Relaxed structures from a DFT study of cleavage through a sheet of Cd on Mo sites in the (100) plane of Mo (Im-3m); 2.52 Cd per nm² or 1 per 4 primitive cells of the plane, neutral cell, cut between atomic planes 1.58 Å apart

They can include metastable forms, forms that only their symmetry keeps from distorting, and reference structures, such as a clean host or a free molecule. Many lattices were held, and may come from another functional. Learned potentials proposed many of the starting structures, and made any amorphous part.

A slab (1 Cd and 39 Mo atoms), relaxed in r2SCAN with the first 8 atoms held:
40
Lattice="6.3028 0 0 0 6.3028 0 0 0 26.7" pbc="T T F"
Mo 1.576 1.575 12.553
Mo 4.727 1.575 12.553
Mo 1.576 4.727 12.553
Mo 4.727 4.727 12.553
Mo 0 0 14.128
Mo 3.152 0 14.128
Mo 0 3.151 14.128
Mo 3.152 3.151 14.128
Mo 1.402 1.401 6.363
Mo 4.899 1.744 6.364
Mo 4.553 4.552 6.367
Mo 1.745 4.899 6.364
Mo 3.159 0.007 7.798
Mo 3.138 3.138 7.797
Mo 0.008 3.159 7.798
Mo 6.294 6.293 7.801
Mo 1.572 1.571 9.406
Mo 4.729 1.576 9.406
Mo 1.577 4.729 9.406
Mo 4.724 4.723 9.407
Mo 3.149 3.149 10.959
Mo 6.302 3.149 10.964
Mo 3.15 6.301 10.964
Mo 6.3 6.299 10.971
Mo 1.58 1.579 15.724
Mo 4.726 1.576 15.723
Mo 1.577 4.725 15.723
Mo 4.727 4.726 15.723
Mo 0 0 17.246
Mo 3.153 0.002 17.248
Mo 0.002 3.153 17.248
Mo 3.153 3.152 17.304
Mo 1.562 1.562 18.896
Mo 4.744 1.563 18.892
Mo 1.564 4.744 18.892
Mo 4.742 4.741 18.893
Mo 3.157 0.005 20.239
Mo 0.006 3.156 20.239
Mo 6.299 6.299 20.218
Cd 3.154 3.153 20.788

A periodic cell of the crystal with a sheet of the guest (CdMo39), relaxed in r2SCAN with its height free:
{"group": "P4/mmm", "cell": {"a": 6.303, "c": 15.802}, "sites": [["Cd", "1d", 0.5, 0.5, 0.5], ["Mo", "1b", 0, 0, 0.5], ["Mo", "2e", 0, 0.5, 0.5], ["Mo", "2g", 0, 0, 0.0999], ["Mo", "2g", 0, 0, 0.298], ["Mo", "2h", 0.5, 0.5, 0.1005], ["Mo", "2h", 0.5, 0.5, 0.3019], ["Mo", "4i", 0, 0.5, 0.0994], ["Mo", "4i", 0, 0.5, 0.2986], ["Mo", "4j", 0.25, 0.25, 0], ["Mo", "8r", 0.244, 0.244, 0.3973], ["Mo", "8r", 0.2501, 0.2501, 0.1992]]}
